Calculated properties

According to DFT-HSE06, Nb on Si's site in diamond cubic Si (space group Fd-3m) (charge 0, spin 1/2, about D2d symmetry, nucleus: Si with 3 Si at 2.34 to 2.35 Å and 1 Nb at 2.51 Å, 2.51 Å from the atom with the most spin, mean of 4 alike) (remark: the isotropic part lacks core polarization) has an isotropic ²⁹Si hyperfine coupling a of 31.8 MHz and an axial ²⁹Si hyperfine coupling b (A∥ = a + 2b) of 1.50 MHz.